{"compound": "amorphous Ga-Zn-O with Ga:Zn = 2:1", "system": "O atom (bonded to 3 Ga at 1.94 to 1.99 Å), defect-free, quenched sample 3", "method": "r²SCAN", "remark": "such values missed their lab check; a learned potential made the glass", "NQCC C_Q for ¹⁷O [MHz]": 3.37, "EFG tensor asymmetry": 0.28}
{"compound": "reaction of TaBr5 with CH3SH to form Ta(CH3S)Br4 and HBr in the gas phase", "method": "r2SCAN-D4//ωB97X-D3(BJ)", "remark": "the same calculation in ωB97M-V missed its lab check on transition metals' reaction enthalpies", "Δ_rH(298 K) [kJ mol⁻¹]": 15.3}
{"compound": "amorphous In-Zn oxide (In:Zn = 2:1)", "system": "O atom (bonded to 1 In and 3 Zn; 3.06 Å from the defect) at an O vacancy holding two H (charge +2; as one H on metal and a hydroxyl; the missing O was bonded to 1 In and 2 Zn; nearest metals Zn at 1.7 Å, In at 2.1 Å, Zn at 2.5 Å, In at 3.4 Å and In at 3.5 Å)", "method": "HSE06 on r2SCAN geometries", "remark": "such values missed their lab check; a learned potential made the glass", "NQCC C_Q for ¹⁷O [MHz]": -1.53}
{"compound": "α-Al2O3", "space_group": "R-3c, #167", "system": "Na_Al defect, charge +1, spin 3/2, about C3 symmetry, nucleus: Na with 6 O at 2.12 to 2.23 Å, part of the defect, 2.12 Å from the atom with the most spin", "method": "HSE06", "remark": "the ground state is unsure; the isotropic part lacks core polarization", "principal ²³Na hyperfine coupling constant (smallest in magnitude) [MHz]": 9.53, "²³Na A-tensor eigenvalue with the second-largest absolute value [MHz]": 12.5, "largest-magnitude principal value of the ²³Na hyperfine tensor [MHz]": 12.5}
{"compound": "H at a Σ = 5 (001) twist boundary in fcc Cu", "system": "most stable interstitial site, one solute atom per 0.64 nm²", "method": "r²SCAN", "remark": "this method missed its lab check", "E_seg relative to an interstitial site in bulk Cu (negative if bound) [eV]": -0.19}
{"compound": "α-AlF3(01-12) at its fivefold-coordinated site", "system": "ligand transfer F* + BCl3 → Cl* + BFCl2, which hands Cl to a top Al atom (originally bonded to 5 F; already with 2 Cl in place of as many F), 1.92 nm² cell", "method": "rev-vdW-DF2//r2SCAN+rVV10", "remark": "not checked against measurements", "adsorption energy of the reactant in the initial state, negative when bound [eV]": -0.85}
{"compound": "gaseous Fe(C12H20P)2 (C12H20P has SMILES CCc1[p-]c(CC)c(CC)c1CC)", "system": "from the crystal with space group C2/c, 4 formula units per primitive cell", "method": "rev-vdW-DF2", "magnitude of the molecular dipole [D]": 0.24, "d_avg(Fe–P) [Å]": 2.293, "d_avg(Fe–C) [Å]": 2.068}
{"compound": "SiH2I2* dissociation into SiHI2* and H* on Si-terminated TaSi2(10-12) with 9.2 preadsorbed Cl atoms per nm²", "system": "1.53 nm² cell", "method": "optB88-vdW//rev-vdW-DF2", "remark": "the same calculation in rev-vdW-DF2 missed its lab check on clean surfaces' barriers; the layer has a lower arrangement that the search missed; the surface itself rearranges; counts from the reactant's rearranged layer; the top may be too high, as its layer is in a higher form than the reactant's; may include a further rebuilding of the surface; the layer is metastable; it binds differently on the clean surface; the clean surface's value is doubtful", "E_TS(covered) − E_TS(clean), both relative to the gas phase [eV]": 2.50}
{"compound": "hydroxylated (-111) surface of monoclinic HfO2 with 2.3 terminal and 2.3 bridging OH groups per nm²", "system": "surface O atom (bonded to Hf, and to Ta of the adsorbate; accepting an H bond from O; level with the adsorbate-free surface's top heavy atom) beside the adsorbed product of the step O-H* + Ta(NtBu)(NEt2)3 → O-Ta(NtBu)(NEt2)2* + HNEt2, coverage 0.76 per nm²", "method": "HSE06 ΔSCF on r2SCAN+rVV10 geometries", "remark": "its lab check passed, but had no case like this; the product may have lower forms", "O 1s binding energy (referenced to the vacuum level of the adsorbate-free surface, calibrated to one measured line) [eV]": 535.30, "O 1s core-level shift with respect to the substrate line [eV]": 0.11}
{"compound": "formation of cyclo[CH(SiI)CHCHCHCH]* and I* from cyclo[CH(SiI2)CHCHCHCH]* on the CoSi2(110) facet with Co/Si termination", "method": "optB88-vdW//rev-vdW-DF2", "remark": "the same calculation in rev-vdW-DF2 missed its lab check; no saddle, as the path falls straight to the products; the top lies below the separated reactants or products", "peak energy of the proposed reaction pathway with respect to the adsorbed reactant [eV]": -0.09}
{"compound": "amorphous indium gallium zinc oxide with an atomic ratio of In:Ga:Zn = 1:1:2", "system": "O atom (bonded to 1 In, 1 Ga and 1 Zn at 1.85 to 2.10 Å) (the lower in coupling of 2 such), defect-free, quenched sample 7", "method": "HSE06 on r2SCAN geometries", "remark": "such values missed their lab check; a learned potential made the glass", "NQCC C_Q for ¹⁷O [MHz]": 5.46}
{"compound": "RuO2", "space_group": "P4_2/mnm, #136", "system": "V_Ru–B complex, B next to 3 O", "method": "r²SCAN", "remark": "run without spin, though r2SCAN would give the crystal moments", "B LVM energy (lowest of 3 modes, fixed host) [meV]": 73, "ħω_2 of B in the frozen host (ω_1 ≤ ω_2 ≤ ω_3) [meV]": 117, "highest of the three localised-mode energies of boron (frozen host) [meV]": 125}
{"compound": "monoclinic (P21/c) HfO2 with Y on 6.25% of the cation sites and W on 3.12% of the cation sites", "system": "stress-free, one quasi-random Hf29Y2WO64 cell", "method": "r2SCAN+rVV10", "mean Born charge of yttrium [e]": 3.95, "mean Born charge of hafnium [e]": 5.16, "mean Born charge of tungsten [e]": 6.59, "mean Born charge of oxygen [e]": -2.56}
{"compound": "HfZrO4", "space_group": "Pc, #7", "system": "Y_Hf–La_Zr pair, polar orthorhombic phase, Hf and Zr in alternate (001) planes, charge -1, spin 1/2, about C1 symmetry, nucleus: Zr with 7 O at 2.03 to 2.31 Å, 2.13 Å from the atom with the most spin", "method": "DD-PBE0 on HSE06 geometries", "remark": "this charge is never the stable one; the isotropic part lacks core polarization", "anisotropic component (A∥ − A_iso)/2 of the ⁹¹Zr hyperfine tensor [MHz]": -1.00}
{"compound": "α-cristobalite SiO2(101) with 4.9 Q³ silanols/nm²", "system": "Ni atom (in a molecule with no bond to the surface; bonded to 4 O) of intact adsorbed Ni(acac)2, coverage 0.61 per nm²", "method": "HSE06 ΔSCF on r2SCAN+rVV10 geometries", "remark": "its lab check passed, but had no case like this; its calibration, in a metal, may not carry over; functionals disagree widely; less sure for a transition metal in a compound", "Ni 2p3/2 binding energy (referenced to the vacuum level of the adsorbate-free surface, calibrated to one measured line) [eV]": 861.88}
{"compound": "the reaction Rh(MeCp)(chd)* → Rh(chd)* + (MeCp)* on Rh(211) precovered with 7.9 NH per nm²", "system": "1.78 nm² cell, chd: 1,3-cyclohexadiene", "method": "RPBE//rev-vdW-DF2", "remark": "getting through the layer probably has a higher barrier; the reactant is unbound in this method, so this means little", "activation barrier relative to the adsorbed reactant [eV]": 2.24}